Crystal; Space group; Case; observed; Functional; Result
Cd2Zn3SSe4; R3m; -; -; HSE06; minimum optical phonon frequency ω_min at the Γ point (imaginary modes negative) 29.95 1/cm
krypton; P6₃/mmc, No. 194; at 2 GPa; -; LDA; minimum optical phonon frequency ω_min at the Γ point (imaginary modes negative) 45.05 1/cm
CoTe₅; P2/m, No. 10; at 1 GPa; -; BEEF-vdW; minimum optical phonon frequency ω_min at the Γ point (imaginary modes negative) -36.18 1/cm
TaPd₂Zn; P4/mmm, No. 123; -; -; MACE-MPA-0 (machine-learned potential); minimum optical phonon frequency ω_min at the Γ point (imaginary modes negative) 88.33 1/cm
SrAgSi; P63/mmc; -; -; PBEsol; minimum optical phonon frequency ω_min at the Γ point (imaginary modes negative) 68.30 1/cm
Al₂SeSBr₂; P1̄, No. 2; on the lattice of Al2SeSCl2; -; r2SCAN+D3(BJ); minimum optical phonon frequency ω_min at the Γ point (imaginary modes negative) 50.85 1/cm
tetragonal strontium tungstate; -; -; refractive index 1.9267 (scheelite, single crystal, at 435.8 nm, in the basal plane, minimum deviation prism); r²SCAN; "minimum optical phonon frequency ω_min at the Γ point (imaginary modes negative) 74.90 1/cm; orientationally averaged electronic relative permittivity εr,∞ 3.344; polarization-averaged long-wavelength refractive index 1.829; ne − no 0.009"
Ca₄Fe; Pm3̄m, No. 221; on the lattice of Ca4Pt; -; r²SCAN; minimum optical phonon frequency ω_min at the Γ point (imaginary modes negative) 54.06 1/cm
WVC₂; Pmm2, No. 25; -; -; HISS; minimum optical phonon frequency ω_min at the Γ point (imaginary modes negative) 192.3 1/cm
MgAsO3; R-3; -; -; SevenNet-0 (machine-learned potential); minimum optical phonon frequency ω_min at the Γ point (imaginary modes negative) -217.7 1/cm
SrLaAg₂Ge₂; P3̄m1, No. 164; -; -; SevenNet-0 (machine-learned potential); minimum optical phonon frequency ω_min at the Γ point (imaginary modes negative) 42.20 1/cm
K2Cd2OSe2; C2/m; +3% biaxial strain in the (010) plane; -; SevenNet-0 (machine-learned potential); minimum optical phonon frequency ω_min at the Γ point (imaginary modes negative) 56.96 1/cm
Ga₂Al₄P₅As; P3m1, No. 156; -; -; GFN1-xTB (tight binding); minimum optical phonon frequency ω_min at the Γ point (imaginary modes negative) 44.49 1/cm
Hf₂GaN; P6₃/mmc, No. 194; -; -; PBEsol; "minimum optical phonon frequency ω_min at the Γ point (imaginary modes negative) 57.94 1/cm; e-ph resistivity at 300 K (I ∥ ab) 20.04 μΩ-cm; c-axis resistivity due to electron-phonon scattering at 300 K 23.30 μΩ-cm; λep 0.351; electron mean free path at 300 K 8.377 nm"
V₃Ru; Immm, No. 71; -; -; SevenNet-l3i5 (machine-learned potential); minimum optical phonon frequency ω_min at the Γ point (imaginary modes negative) 100.6 1/cm
HfSSe; P3m1; +1% biaxial strain in the (0001) plane; -; rVV10; minimum optical phonon frequency ω_min at the Γ point (imaginary modes negative) 14.75 1/cm